DFT results

HSE06 hybrid DFT predicts that LiBa₂ScO₄ (P4/mmm, no. 123) has a theoretical band gap of 3.17 eV.
HSE06 hybrid DFT predicts that CsNa₅As₂ (Immm, no. 71) has a theoretical band gap of 0.47 eV.
r2SCAN0 predicts that cubic perovskite RbMgF₃ (Pm3̄m, no. 221) has a theoretical band gap of 11.15 eV.
DD-r2SCANH with spin-orbit coupling gives Pb₂ZnWO₆ (Pmn2₁, no. 31) a theoretical band gap of 3.95 eV.